crystal; space group; system; functional; remark; result
marcasite-type RuSb2; Pnnm; +1.2% biaxial strain in the (001) plane; SCAN; -; "E(ε) − E(0) 6.110 meV per atom; avg. in-plane stress (+ = tension) 3.847 GPa"
cristobalite-type BAsO4; I-4; +3% uniaxial strain along [110]; PBE0@PBE; -; theoretical energy band gap 7.0 eV
HfSnO4; P-4m2, tetragonal; -; MACE-MPA-0 (machine-learned potential); -; atomic volume 12 A^3/atom
Mg3Zn3S4Se2; Cm; -; RPBE; -; theoretical minimum vertical band gap 1.784 eV
Pb2NbSnO6; P4/mmm, tetragonal; -; MACE-MPA-0 (machine-learned potential); -; wavenumber of the lowest-lying optical phonon at the Brillouin zone centre (negative if imaginary) -83.26 cm-1
GaIn3O6; R3; -; DFT (PBEsol); doubtful; directional harmonic mean hole mass ⟨1/mh*⟩⁻¹ 1.662 m₀
Li8HfO6; R-3; -; HSE06 hybrid DFT; -; theoretical minimum vertical band gap 7.481 eV
Hf2SSe2Te; P3m1, trigonal; ordered P3m1 structure with 30% unlike-atom pairs; DFT (PBEsol); -; DOS near EF (about ±0.4 eV) 0.188 states/eV per atom